[r2SCAN] Na8SnSi6O18 in R-3m: highest polar LO phonon frequency = 1182 cm^-1
[HSE06] B4 Bi1 Cr3 O12 in R32: ion-clamped dielectric constant = 4.09, refractive index = 2.02, refractive index anisotropy (Δn) = 0.094, below-gap reflectance = 0.114, αel = 23.9 Å³ per formula unit
[r2SCAN + SOC] Ga2 S4 Te1 in I4/m, electron transport: S at carrier concentration 1e+18 cm⁻³ and T = 600 K = -688 μV K⁻¹, S at carrier concentration 1e+19 cm⁻³ and T = 600 K = -490 μV K⁻¹, S at carrier concentration 1e+20 cm⁻³ and T = 600 K = -296 μV K⁻¹, S at carrier concentration 1e+21 cm⁻³ and T = 600 K = -122 μV K⁻¹
[PBEsol+U] F2 O4 V3 in Pmn21 (remark: signs depend on the cell's orientation): piezoelectric strain coefficient d15 = -3.1 pC/N, piezoelectric strain coefficient d24 = -0.7 pC/N, piezoelectric strain coefficient d31 = 1.2 pC/N, piezoelectric strain coefficient d32 = 0.5 pC/N, piezoelectric strain coefficient d33 = -1.4 pC/N
[r2SCAN+U] Sr3Mn2WO9 in P-3m1 (remark: has imaginary modes; may be too low, without LO-TO splitting): phonon cut-off frequency ν_max = 870 cm^-1
[HSE06 + SOC] O9 Sb2 Sr3 Zn1 in P-3m1, electron transport: S at carrier concentration 1e+18 cm⁻³ and T = 300 K = -315 μV K⁻¹, S at carrier concentration 1e+19 cm⁻³ and T = 300 K = -137 μV K⁻¹, S at carrier concentration 1e+20 cm⁻³ and T = 300 K = -36 μV K⁻¹
[r2SCAN] β-zirconium oxyphosphate, 600 K: κL along a in a single 100 nm grain = 2.6 W/(m·K), single-grain lattice thermal conductivity κl (b axis, 100 nm grain) = 2.4 W/(m·K), intragranular κ_lat along the c axis (grain size 100 nm) = 2.5 W/(m·K)
[r2SCAN + SOC] yttrium magnesium indium sulfide (YMgInS4) in Imma, electron transport: S at carrier concentration 1e+18 cm⁻³ and T = 900 K = -450 μV K⁻¹, S at carrier concentration 1e+19 cm⁻³ and T = 900 K = -258 μV K⁻¹, S at carrier concentration 1e+20 cm⁻³ and T = 900 K = -102 μV K⁻¹
[HSE06 + SOC] magnesium cadmium telluride (Mg3CdTe4) in P-43m, electron transport: S at carrier concentration 1e+18 cm⁻³ and T = 900 K = -432 μV K⁻¹, S at carrier concentration 1e+19 cm⁻³ and T = 900 K = -244 μV K⁻¹, S at carrier concentration 1e+20 cm⁻³ and T = 900 K = -113 μV K⁻¹
[r2SCAN] Cs1 K2 O8 P2 Yb1 in P-3m1: phonon cut-off frequency ν_max = 1162 cm^-1, highest long-wavelength LO phonon frequency ωLO = 1162 cm^-1, mean phonon frequency = 391 cm^-1, Debye temperature ΘD based on the mean phonon frequency ⟨ω⟩ = 750 K, maximum phonon gap = 376 cm^-1, ZPVE = 72.7 meV/atom
[r2SCAN] sodium thulium sulfide (NaTmS2) in R-3m, 600 K: κL along a in a single 100 nm grain = 2.2 W/(m·K), single-grain lattice thermal conductivity κl (b axis, 100 nm grain) = 2.2 W/(m·K), intragranular κ_lat along the c axis (grain size 100 nm) = 0.70 W/(m·K)
[r2SCAN+U] hexagonal perovskite rubidium nickel chloride (remark: without LO-TO splitting): maximum zone-center phonon frequency (no LO-TO splitting) = 286 cm^-1
[r2SCAN] green phase Y211: energy above hull (E_hull) = 0.0 meV/atom, atomization energy per atom = 6.14 eV per atom, density ρ = 6.19 g/cm3 [experiment: density = 6.22 g/cm³ (single crystal, X-ray density, single-crystal X-ray diffraction)]
[PBEsol on HSE06 bands + SOC] cubic aluminum antimonide, holes: energy of the highest-frequency phonon mode = 42 meV
[r2SCAN] yttrium manganese sulfide (YMnS3) in Pnma, 300 K: lattice thermal conductivity along the a axis = 1.6 W/(m·K), κL along b = 1.9 W/(m·K), lattice part of the thermal conductivity along c = 1.6 W/(m·K)
[r2SCAN+U] CoSc2O4 in Fd-3m: per-axis rms displacement of Co atoms from equilibrium at 298 K = 0.072 Å, per-axis rms displacement of Sc atoms from equilibrium at 298 K = 0.068 Å, per-axis rms displacement of O atoms from equilibrium at 298 K = 0.071 Å
[PBEsol + SOC] AlB2-type U2Ti: Drude plasma frequency = 3.3 eV, Fermi-surface rms of the electron group velocity = 0.22 ×10⁶ m/s, spin-summed Fermi-level DOS = 1.58 per eV per atom, Eliashberg coupling constant λ = 0.58, transport electron-phonon coupling constant = 0.69, energy below which phonons contribute 50% of the transport coupling constant λtr = 8.7 meV
[r2SCAN] Mg6 O8 Si1 in Fm-3m: low-frequency dielectric constant = 8.3
[r2SCAN] Ba2 O2 Se2 Sn1 in I4/mmm: Frohlich constant for electrons = 1.08, e⁻ polaron binding energy = 41 meV, e⁻ polaron eff. mass = 0.25 m0, hole Fröhlich coupling constant = 2.12, E_bind of the hole polaron = 79 meV, polaron mass for holes = 1.3 m0
[r2SCAN] MgIn2(BO3)2 in P-1: F_vib(50 K) = 88 meV/atom, F_vib(100 K) = 87 meV/atom, F_vib(200 K) = 78 meV/atom, F_vib(298 K) = 63 meV/atom, F_vib(600 K) = -16 meV/atom, F_vib(1000 K) = -172 meV/atom
[r2SCAN + SOC] tungsten sulfoselenide in P-3m1, electron transport (remark: The undoped crystal's own electrons and holes change the coefficient by 10 μV/K or more up to 10¹⁹ per cm³ at 900 K, and the second set's often at heavier doping and lower temperature too. Those values hang on the gap, and on giving electrons and holes the same relaxation time. r2SCAN usually makes a gap too narrow. HSE06 gives these bands a gap of 0.96 eV): S at carrier concentration 1e+18 cm⁻³ and T = 900 K = -269 μV K⁻¹, S at carrier concentration 1e+19 cm⁻³ and T = 900 K = -406 μV K⁻¹, S at carrier concentration 1e+20 cm⁻³ and T = 900 K = -230 μV K⁻¹, S at carrier concentration 1e+21 cm⁻³ and T = 900 K = -95 μV K⁻¹
[r2SCAN+U and HSE06] Na2Co(HPO3)2 in P212121: maximum squared thickness-shear coupling factor = 0.2 %, highest transverse thin-film piezoelectric coefficient e31,f = 0.07 C m⁻², maximum energy harvesting figure of merit = 0.06 GPa
[r2SCAN] Y2HfO5 in Pnma, at 600 K: κL along a in a single 100 nm grain = 1.8 W/(m·K), single-grain lattice thermal conductivity κl (b axis, 100 nm grain) = 3.8 W/(m·K), intragranular κ_lat along the c axis (grain size 100 nm) = 1.9 W/(m·K)
[r2SCAN] half-Heusler lithium zinc arsenide in F-43m: theoretical lowest direct bandgap = 1.22 eV [experiment: band gap = 1.5 eV (direct)]